Computed values

rev-vdW-DF2 run on elementary step SiH₃N(C(CH₃)(NCH₃))(CH₃)* → SiH₃* + Me-amd* on the (111) surface of iridium, Me-amd: N,N'-dimethylacetamidinate (remark: this method missed its lab check; it probably has a faster way to split; only an estimate, as no saddle converged; a reactant or product has no intact minimum) finished: energy of the activated complex relative to the reactant in the gas phase = -0.49 eV
r2SCAN+rVV10//rev-vdW-DF2 run on CH₃OH* dissociation to CH₂OH* + H* on F/Mo(110) with 7.1 F atoms/nm², 1.12 nm² cell (remark: the same calculation in rev-vdW-DF2 missed its lab check on clean surfaces' barriers; the barrier may be too high, as the path starts above the reactants' lowest state; the layer rearranges into a higher form than its reference, and a lower one may exist; any barrier to entering the layer is left out) finished: energy of the activated complex relative to the reactant in the gas phase = -0.08 eV
RPBE//rev-vdW-DF2 run on reaction Co(Me-amd)2* → Co(CH3NC(CH3)NCH2)(Me-amd)* + H* on Co(0001), Me-amd: N,N'-dimethylacetamidinate finished: energy of the activated complex relative to the reactant in the gas phase = 1.11 eV
rev-vdW-DF2 run on surface dissociation step AlHI₂* + * → AlI₂* + H* on Al/Co-terminated CoAl(110) (remark: this method missed its lab check; only an estimate, as no saddle converged) finished: energy of the activated complex relative to the reactant in the gas phase = -3.08 eV
r2SCAN+rVV10//rev-vdW-DF2 run on surface reaction NH₃(ads) → NH₂(ads) + H(ads) on Ru(0001) precovered with 1.3 ethylcyclopentadienyl groups per nm², 1.59 nm² cell (remark: the same calculation in rev-vdW-DF2 missed its lab check on clean surfaces' barriers; any barrier to entering the layer is left out) finished: energy of the activated complex relative to the reactant in the gas phase = 0.21 eV
r2SCAN+rVV10//rev-vdW-DF2 run on O₃* dissociation to O₂* + O* on O/Rh(111) with an initial coverage of 9.9 O atoms/nm², 1.01 nm² cell (remark: the same calculation in rev-vdW-DF2 missed its lab check on clean surfaces' barriers; the saddle has no imaginary mode on a rigid slab; the layer rearranges into a higher form than its reference, and a lower one may exist; the search may have missed a lower arrangement of the layer; the slab's lower magnetic state isn't used) finished: energy of the activated complex relative to the reactant in the gas phase = -1.10 eV
rev-vdW-DF2 run on reaction AlCl* → Al* + Cl* on Al/Ni-terminated NiAl(110) precovered with 10.7 O per nm², 0.94 nm² cell (remark: this method missed its lab check on clean surfaces' barriers; the surface itself rearranges; any barrier to entering the layer is left out; only an estimate, as no saddle converged; the top lies below the separated reactants or products) finished: energy of the activated complex relative to the reactant in the gas phase = -2.75 eV
optB88-vdW//rev-vdW-DF2 run on Cl atom transfer from adsorbed SiCl₂I₂ to the Si-terminated (112) surface of tetragonal WSi₂, leaving SiClI₂* (remark: the same calculation in rev-vdW-DF2 missed its lab check; further bonds break past the saddle) finished: energy of the activated complex relative to the reactant in the gas phase = -0.96 eV
RPBE//rev-vdW-DF2 run on dissociation of SiI₃N(C(CH₃)(NCH(CH₃)₂))(CH(CH₃)₂)* into SiI₂N(C(CH₃)(NCH(CH₃)₂))(CH(CH₃)₂)* and I* on the Si-terminated CoSi₂(111) surface finished: energy of the activated complex relative to the reactant in the gas phase = 1.63 eV
r2SCAN+rVV10//rev-vdW-DF2 run on reaction HI* → H* + I* on Al-terminated θ-CuAl2(001) precovered with 13.7 O per nm², 1.46 nm² cell (remark: the same calculation in rev-vdW-DF2 missed its lab check on clean surfaces' barriers; the layer has a lower arrangement that the search missed; the barrier may be far too high, as the path may not begin at the reactant's lowest pose; the saddle has no imaginary mode on a rigid slab; the surface itself rearranges; counts from the reactant's rearranged layer; the top may be too high, as its layer is in a higher form than the reactant's; may include a further rebuilding of the surface; the saddle is mainly another motion than the bond's breaking) finished: energy of the activated complex relative to the reactant in the gas phase = 0.97 eV
r2SCAN+rVV10//rev-vdW-DF2 run on Cl–H bond scission in HCl* to give Cl* and H* on Si-terminated tetragonal MoSi₂(112) in the presence of 14.5 preadsorbed O per nm², 1.24 nm² cell (remark: the same calculation in rev-vdW-DF2 missed its lab check on clean surfaces' barriers; the layer has a lower arrangement that the search missed; the surface itself rearranges; the layer rearranges into a higher form than its reference, and a lower one may exist; may include a further rebuilding of the surface) finished: energy of the activated complex relative to the reactant in the gas phase = 0.38 eV, difference in gas-referenced transition-state energy between the covered and clean surfaces (covered − clean) = 0.43 eV
RPBE//rev-vdW-DF2 run on loss of one Cl atom from adsorbed SiH₃Cl to the Cu(111) surface, leaving SiH₃* and Cl* finished: energy of the activated complex relative to the reactant in the gas phase = 0.89 eV